We ran a collision-limit estimate on ωB97M-V//PBE0-D3(BJ) on the gas-phase reaction BiH2(OtBu) → BiH2 + OtBu (remark: not checked against measurements) and found that its log10 of the upper limit to the high-pressure-limit rate constant (s⁻¹) at 200 °C is -6.5, its log10 of the upper limit to the high-pressure-limit rate constant (s⁻¹) at 300 °C is -2.2 and its log10 of the upper limit to the high-pressure-limit rate constant (s⁻¹) at 400 °C is 0.8. We ran a collision-limit estimate on ωB97M(2)//PBE0-D3(BJ) on the gas-phase reaction SO2Cl2 → SOCl2 + O (remark: not checked against measurements) and found that its log10 of the upper limit to the high-pressure-limit rate constant (s⁻¹) at 200 °C is -25.1, its log10 of the upper limit to the high-pressure-limit rate constant (s⁻¹) at 300 °C is -17.5 and its log10 of the upper limit to the high-pressure-limit rate constant (s⁻¹) at 400 °C is -12.2.